Formula & System & Theory & Remark & log10(k∞/s⁻¹) at 200 °C & log10(k∞/s⁻¹) at 300 °C & log10(k∞/s⁻¹) at 400 °C \\
\hline
gas-phase reaction Ca(NMe2)2 → CaH(NMe2) + MeN=CH2 & - & transition-state theory on ωB97M-V//PBE0-D3(BJ) & not checked against measurements; the saddle lies below the separated products & 2.1 & 5.1 & 6.7 \\
gas-phase reaction Ba(NEtMe)2 → BaH(NEtMe) + MeN=CHMe & - & transition-state theory on PBE0-D3(BJ) & not checked against measurements; the saddle lies below the separated products & 1.5 & 4.4 & 5.8 \\
gas-phase reaction SiH3(NiPr2) → SiH(NiPr2) + H2 & - & transition-state theory on ωB97M(2)//PBE0-D3(BJ) & not checked against measurements & -15.7 & -10.7 & -7.1 \\
gas-phase reaction SiH3(NC4H8) → SiH2 + pyrrolidine & NC4H8: pyrrolidino & transition-state theory on PBE0-D3(BJ) & not checked against measurements; the saddle lies below the separated products & -15.6 & -10.5 & -6.9 \\